We ran PBE0+D3(BJ) on TiSiO₄ (space group P2₁/c, monoclinic) and found that its calculated smallest direct gap is 3.941 eV.

When Pb₃S₂Se (space group P3̄m1, trigonal) (-0.8% biaxial strain in the (0001) plane) is calculated with HSE, the calculated smallest direct gap is 0.454 eV.